Calculated properties

Crystal; Space group; Case; Functional; Remark; Formation energy for EF in the middle of the band gap [eV]
scandium(III) selenide (Sc2Se3); Fddd; Br_Se, 16e site at (0.37, 0.12, 0.12), most favorable growth conditions for the defect; r2SCAN with HSE06 band edges; further charges may be stable; -0.34
CdS; P63mc; Y on Cd's site, site 2b at 1/3 2/3 0.17, in the growth that favours it most; r2SCAN+rVV10 with HSE06 band edges; -; 0.25
BaIn2Se4; Fddd; Se vacancy, site 32h at 0.0 0.25 0.66, in the growth that favours it most; r2SCAN+rVV10 with HSE06 band edges; further charges may be stable; 1.40
MgZn2O3; Imm2; O vacancy, site 4d at 0 0.17 0.75, in the growth that favours it most; r2SCAN with HSE06 band edges; further charges may be stable; 1.09
SrTiO3; P4mm; Sr on Ti's site, in the growth that favours it most; r2SCAN with HSE06 band edges; "further charges may be stable; By its imaginary polar vibration the perfect crystal would distort at 0 K, and these numbers are for the undistorted form"; 3.35
SrCa3Te4; Cmmm; Li_Ca, Wyckoff 4f, x = 0.25, y = 0.25, z = 0.5, most favourable chemical potentials for this defect; r2SCAN+rVV10 with HSE06 band edges; further charges may be stable; 0.05
In2Ti2O7; C2/m; Er on In's site, in the growth that favours it most; r2SCAN with HSE06 band edges; -; 0.01
IrSb2; P21/c; Sn_Sb, 4e site at (0.35, 0.13, 0.62), most favorable growth conditions for the defect; r2SCAN with HSE06 band edges; -; 0.13
Sn3TeSe8; R-3m; H_i, in the growth regime where the defect forms most readily; r2SCAN+rVV10 with HSE06 band edges; -; 0.95
In7GaO12; C2/c; Mg on In's site, site 4a at 0 0 0, in the growth that favours it most; r2SCAN with HSE06 band edges; further charges may be stable; 1.73
K2LiGaF6; Fm-3m; K_Li, in the growth regime where the defect forms most readily; r2SCAN with HSE06 band edges; further charges may be stable; 2.05
BaMg2Bi2; P-3m1; Mg vacancy, in the growth that favours it most; r2SCAN+rVV10 with HSE06 band edges; further charges may be stable; 1.19